DFT results

We ran r²SCAN+rVV10 on ClF₃ adsorbed on Mo(110)-(2×1)-O with 0.5 ML O in threefold hollows (coverage 0.89 per nm², reacted: split into Cl (on Mo) and 3 × F (on Mo), 3 Cl-F bonds opened) and found that its shortest bond from adsorbate Cl to surface Mo is 2.47 Å and its shortest bond from adsorbate F to surface Mo is 2.07 Å.